Simulation summary

isolated neutral Ga–Sb diatomic system, lowest-energy electronic solution found, vs. two non-interacting atoms by scalar-relativistic MP2 (remark: not checked against measurements) -> interatomic potential at 0.8 Å 461.3 eV, interatomic potential at 0.9 Å 280.3 eV, interatomic potential at 1 Å 170.7 eV, interatomic potential at 1.1 Å 105.5 eV, interatomic potential at 1.2 Å 66.35 eV, interatomic potential at 1.3 Å 42.24 eV
tetragonal tungsten disilicide (WSi2) (I4/mmm), C11b phase, strained along the (100) normal, no lateral cell relaxation by r2SCAN -> frequency of the softest non-translational phonon mode in a small supercell under 12% tensile strain (negative values denote imaginary modes) 1.85 THz, frequency of the softest non-translational phonon mode in a small supercell under 15% tensile strain (negative values denote imaginary modes) 0.52 THz
WS2 multilayer made of 4 monolayers ordered AbA, BaB, AcA, CaC from bottom to top, sites labeled bottom to top, uppercase for anions and lowercase for cations by optB86b-vdW (remark: not checked against measurements) -> vertical distance between the adjacent surface atomic planes of layers 1 and 2, counted from the bottom 3.073 Å, vertical distance between the adjacent surface atomic planes of layers 2 and 3, counted from the bottom 3.063 Å, vertical distance between the adjacent surface atomic planes of layers 3 and 4, counted from the bottom 3.073 Å
gas-phase dissociative ionization e⁻ + Ir(EtCp)(C2H4)2 → Ir(C2H4)2⁺ + EtCp + 2 e⁻ by B2GP-PLYP-D3(BJ)//ωB97X-D3(BJ) (remark: not checked against measurements; a ground state's spin is unsure) -> thermochemical threshold E_th(0 K) 11.53 eV
clean rutile TiO2(110) surface, C atom (in C3H9Si; bonded to 3 H and Si; C-Si 1.86 Å; one of 2 alike) of the adsorbed product of the step SiMe3(NMe2) → SiMe3* + NMe2*, areal coverage of 0.87 per square nanometer by r2SCAN+rVV10 (remark: the product may have lower forms) -> internuclear distance of the carbon-hydrogen bond 1.09 Å, height along the surface normal, measured from the adsorbate-free slab's topmost heavy atom 2.6 Å
layered hexagonal (held flat) Ga0.75Sc0.25N with La on 12.5% of the cation sites, stress-free, one quasi-random Ga30Sc12La6N48 cell by r2SCAN (remark: not checked against measurements) -> ΔE relative to wurtzite 238.1 meV per formula unit
gaseous SbHCl2⁺, doublet, rearranged, cation of: dichlorohydridoantimony by ωB97X-D3(BJ) -> zero-point vibrational energy 0.264 eV
monoclinic gallium(III) oxide, Ga-site Zn (ZnGa), most favourable atomic arrangement for each defect charge by DD-r2SCAN (remark: its two charges lie on unlike sites or axes; not checked against measurements) -> (0/-) thermodynamic transition level above the valence band edge 1.74 eV, shift per unit pressure of the (0/-1) defect level measured from the valence band edge, E_T − E_V 2 meV/GPa, d(E_C − E_T)/dp, 0/-1 level 43 meV/GPa [expt.: Ga2O3 (β, C2/m): defect level above the valence band 0.79 eV (film, for Zn, deep acceptor, Zn on Ga site, Mg-Zn co-doped, optical absorption)]
Ca/Si co-substituted wurtzite GaN with cation-site fractions of 16.7% Ca and 16.7% Si, (0001) monodomain film, in-plane biaxial strain +2%, a single quasi-random Ga32Ca8Si8N48 configuration by r2SCAN (remark: the same calculation in r2SCAN+rVV10 missed its lab check) -> effective d33 of a film clamped by its substrate, along the film normal 3.80 pm/V
layered perovskite Sr4Ti3O10 (Ruddlesden-Popper type) with Hf occupying 1 of the Ti sites in every 2 formula units, sp. gr. C2/m, zero external stress, indexed on the ideal Ruddlesden-Popper cell, b ≥ a by LDA (remark: the same calculation in PBEsol on the r2SCAN+rVV10 structure missed its lab check) -> electronic dielectric constant along a 5.46, optical dielectric constant along the b axis 5.46, ε^∞_cc 5.31
dissociation of adsorbed CCO into adsorbed C2 and O on O-precovered Mo(110) (10.7 O atoms per nm²), lateral cell area: 1.12 nm² by harmonic transition-state theory on r2SCAN+rVV10//rev-vdW-DF2 (remark: the same calculation in rev-vdW-DF2 missed its lab check on clean surfaces' barriers; the layer rearranges into a higher form than its reference, and a lower one may exist; the layer has a lower arrangement that the search missed; the barrier may be too high, as the path starts above the reactants' lowest state) -> 300 °C reverse rate constant per site at unit coverages, log10(k/s⁻¹) -7.3
NH2/NH-terminated amorphous Si3N4 (4.3 NH2/nm², 4.3 NH/nm²), MoO2Cl2 adsorbed on a full inhibitor layer of 1,2-ethanedithiol (bound by ethanedithiol + NH2* → C2H5S2* + NH3; 3.4 per nm²), slab cell with a surface area of 1.16 nm² by rev-vdW-DF2//r2SCAN+rVV10 (remark: not checked against measurements; one patch of a glass that a learned potential made; the reference layer relaxed to a lower form; the slab has a lower form) -> molecular adsorption energy, E(surface + molecule) − E(surface) − E(molecule) -0.54 eV